GGA-PBE run on Na2AgIn3S6 in C2/m, point defect P_S (site 2 of 2), 1 out of 18 (remark: doubtful) finished: net spin magnetisation per cell = 0.003 μ_B, max. atomic spin moment m_s = 0.001 μ_B
GGA-PBE run on NaCuSe in Cmme, point defect Sb_Se, doped with 12.5% antimony and biaxially strained by +0.8% in the (110) plane (remark: doubtful) finished: net spin magnetisation per cell = 0.196 μ_B, max. atomic spin moment m_s = 0.024 μ_B
RPBE run on Na6Cl5Br in P2/m, point defect V_Na⁰ (site 4 of 4), simulation box of 24 atoms finished: net spin magnetisation per cell = 1 μ_B, max. atomic spin moment m_s = 0.160 μ_B
r²SCAN run on half-Heusler TiCoSb in F-43m, point defect V_Co⁰, simulation box of 24 atoms finished: net spin magnetisation per cell = 0.997 μ_B, max. atomic spin moment m_s = 0.265 μ_B
GGA-PBEsol run on In3GaAl2N6 in P3m1, point defect V_In⁰ (site 3 of 3), simulation box of 36 atoms (remark: doubtful: the moment doesn't fit the electron count, so bands are partly filled on this k-mesh) finished: net spin magnetisation per cell = 2.843 μ_B, max. atomic spin moment m_s = 0.482 μ_B
LDA run on AlBNP in R3m, point defect V_N⁰, simulation box of 28 atoms (remark: doubtful) finished: net spin magnetisation per cell = 0.333 μ_B, max. atomic spin moment m_s = 0.022 μ_B
LDA run on MgMnTi2O6 in R3, neutral Ti-on-Mn antisite, 40-atom cell finished: net spin magnetisation per cell = 17 μ_B, max. atomic spin moment m_s = 4.583 μ_B
GGA-PBEsol run on Li3BiS3 in R3c, Pb substituting for Bi, 25% Pb finished: net spin magnetisation per cell = 0.926 μ_B, max. atomic spin moment m_s = 0.101 μ_B